Calculations on orthorhombic Cu2ZnSiTe2Se2 in Fmm2 with r2SCAN yield a formation energy relative to the convex hull of 48 meV/atom, a cohesive energy Ec of 3.27 eV/atom, a ρ of 5.53 g/cm3 and an E_form (SOC) of -0.327 eV/atom. Calculations on InCrTeO6 in P-31c with r2SCAN+U yield a root-mean-square displacement of In along one axis at 298 K of 0.061 Å, a root-mean-square displacement of Cr along one axis at 298 K of 0.057 Å, a root-mean-square displacement of Te along one axis at 298 K of 0.051 Å and a root-mean-square displacement of O along one axis at 298 K of 0.071 Å. Calculations on Pr3WO6Cl3 in P63/m (at 600 K) with r2SCAN yield a 3rd-order/2nd-order force ratio in percent for thermal displacements with classical statistics of 20, a percent of heat-carrying phonon scattering due to four-phonon processes of 9 and an off-diagonal contribution to lattice thermal conductivity in percent of 23. Calculations on monoclinic Rb2Bi2(SeO3)3F2 in Cm with r2SCAN yield an elastic constant C46 of -0.3 GPa. Calculations on monoclinic vanadium(IV) oxide in C2/c with r2SCAN+U yield an enthalpy of formation of -2.44 eV/atom. In experiments on VO2 (monoclinic, P21/c), the formation enthalpy is -718 kJ/mol (298 K). Calculations on holes in Sr2WO5 in Pnma with HSE06+SOC yield a S (600 K, doping 1e+18 cm⁻³) of 785 μV/K, a S (600 K, doping 1e+19 cm⁻³) of 587 μV/K, a S (600 K, doping 1e+20 cm⁻³) of 389 μV/K and a S (600 K, doping 1e+21 cm⁻³) of 197 μV/K. With r2SCAN, we obtain for Li2Si2O5 in Ccc2 (at 300 K) a lattice thermal conductivity of 8.7 W/m-K, an isotopically pure lattice thermal conductivity of 8.8 W/m-K, a lattice thermal conductivity κL for 100 nm grains of 5.2 W/m-K, a thermal diffusivity due to phonons of 3.8 mm²/s, a ρc_v of 2.32 MJ/(m³ K) and an anharmonic phonon line width in % of frequency (heat-capacity-weighted average) of 1.5. With r2SCAN, we obtain for cubic PtIn6Ge2O9 in Fm-3m (at 300 K) a heat-carrier mean free path (median) of 19 nm, a median group velocity of heat-carrying phonons of 2.5 km/s and a median heat-carrier lifetime of 5.6 ps. With r2SCAN, we obtain for orthorhombic Sm2ThS5 in Pnma an average longitudinal optical (LO) phonon energy of 34 meV. Calculations on trigonal BiCrTeO6 in P-31c with r2SCAN+U yield a pressure dependence ∂νi/∂P of the highest-frequency vibration of 4.7 cm-1/GPa, a mode Grüneisen parameter γ of the highest optical phonon of 0.97, a lowest Grüneisen parameter among modes from 50 cm-1 upward of -0.78 and a bulk modulus (K) of 147 GPa. Calculations on tetragonal SrLa2Cr2O7 in I4/mmm with r2SCAN+U and HSE06 yield a total (electronic + ionic) dielectric constant of 21.8. With r2SCAN+SOC, we obtain for positive charge carriers (holes) in M'-lutetium orthotantalate a S (900 K, doping 1e+18 cm⁻³) of 863 μV/K, a S (900 K, doping 1e+19 cm⁻³) of 665 μV/K, a S (900 K, doping 1e+20 cm⁻³) of 467 μV/K and a S (900 K, doping 1e+21 cm⁻³) of 275 μV/K. Calculations on positive charge carriers (holes) in tetragonal Cu2BeSiSe4 in I-42m with HSE06+SOC yield a S (600 K, doping 1e+18 cm⁻³) of 593 μV/K, a S (600 K, doping 1e+19 cm⁻³) of 398 μV/K, a S (600 K, doping 1e+20 cm⁻³) of 222 μV/K and a S (600 K, doping 1e+21 cm⁻³) of 99 μV/K. Calculations on monoclinic CuAuSe4 in P2_1/m with r2SCAN yield a total (electronic + ionic) dielectric constant of 17.7. With r2SCAN+rVV10, we obtain for orthorhombic CsCdAuS2 in Cmme (at 300 K) a 3rd-order/2nd-order force ratio in percent for thermal displacements with classical statistics of 26, a percent of heat-carrying phonon scattering due to four-phonon processes of 23 and an off-diagonal contribution to lattice thermal conductivity in percent of 13. With r2SCAN+SOC, we obtain for positive charge carriers (holes) in rhombohedral CsLuS2 in R-3m a S (300 K, doping 1e+18 cm⁻³) of 522 μV/K, a S (300 K, doping 1e+19 cm⁻³) of 329 μV/K, a S (300 K, doping 1e+20 cm⁻³) of 164 μV/K and a S (300 K, doping 1e+21 cm⁻³) of 60 μV/K. With r2SCAN, we obtain for rhombohedral Y2Rh3Ga in R-3m a plasma frequency along the a axis of 3.4 eV and a c-axis plasma frequency of 4.9 eV. With r2SCAN, we obtain for LiPdAlF6 in P-31c a volume per atom of 10.9 Å³ per atom. With r2SCAN, we obtain for alpha2-trititanium aluminide an rms displacement of Ti along c at 298 K of 0.069 Å, an rms displacement of Ti perpendicular to c at 298 K of 0.071 Å, an rms displacement of Al along c at 298 K of 0.072 Å and an rms displacement of Al perpendicular to c at 298 K of 0.072 Å. Calculations on L12 VRh3 with r2SCAN yield a pressure dependence ∂νi/∂P of the highest-frequency vibration of 1.9 cm-1/GPa, a mode Grüneisen parameter γ of the highest optical phonon of 2.31, a lowest Grüneisen parameter among modes from 50 cm-1 upward of 2.31 and a bulk modulus (K) of 279 GPa. With r2SCAN+SOC, we obtain for positive charge carriers (holes) in tetragonal K2PtH4 in P4_2/mnm (remark: The holes are so heavy that they may hop rather than move in bands, which the calculation assumes) a S (900 K, doping 1e+18 cm⁻³) of 858 μV/K, a S (900 K, doping 1e+19 cm⁻³) of 660 μV/K, a S (900 K, doping 1e+20 cm⁻³) of 461 μV/K and a S (900 K, doping 1e+21 cm⁻³) of 259 μV/K. Calculations on orthorhombic BaAg2ZrS4 in I222 with r2SCAN (remark: signs depend on the cell's orientation) yield a second harmonic generation (SHG) coefficient d14 of -22.8 pm/V. Calculations on cubic Zr3SnO8 in P-43m (at 600 K) with r2SCAN yield a 50% thermal conductivity accumulation frequency at 100 nm grain size of 143 cm-1 and a 90% thermal conductivity accumulation frequency at 100 nm grain size of 358 cm-1. Calculations on mobile electrons in monoclinic MgCd2O3 in Cc with r2SCAN+SOC yield a S (300 K, doping 1e+18 cm⁻³) of -298 μV/K, a S (300 K, doping 1e+19 cm⁻³) of -125 μV/K and a S (300 K, doping 1e+20 cm⁻³) of -35 μV/K.